Simulation summary

crystal & space group & system & functional & remark & result \\
\hline
magnesium monoxide & Fm-3m & under uniaxial tension along [111], all other stress components relaxed & DFT (r2SCAN) & - & tensile modulus at low strain 365 GPa \\
the reaction cyclo[C(C(C)(CH2))CHCC(C)CHCH]* → CH2C(C)C(CHC)CHCHCC* on Ru(10-11) & - & - & RPBE//rev-vdW-DF2 & - & activation energy from the adsorbed reactant 0.49 eV \\
the gas-phase ligand exchange BCl3 + SiH(CH3)3 → BHCl2 + SiCl(CH3)3 & - & - & CCSD(T)//ωB97X-D3(BJ) & not checked against measurements & enthalpic barrier at 298 K from infinitely separated reactants along the singlet reaction path 65.7 kJ mol⁻¹ \\
amorphous In-Ga-Zn-O (In:Ga:Zn = 1:3:6) & - & H atom (neighbours Ga at 1.57 Å (which has 3 O), Zn at 1.75 Å (4 O); nearest O at 2.31 and 2.47 Å) at an O vacancy holding one H (charge -1; as H on metal; the missing O was bonded to 1 Ga and 3 Zn; nearest metals Zn at 1.4 Å, Zn at 1.4 Å, Zn at 1.6 Å, Zn at 3.4 Å and Zn at 3.4 Å) & DFT (r2SCAN) & such values missed their lab check, which had only other elements; a learned potential made the glass; metals trap two of the electrons, and in HSE06 such forms are almost never as stable as charge +1 & C_Q(²H) 0.096 MHz; electric field gradient asymmetry parameter 0.15 \\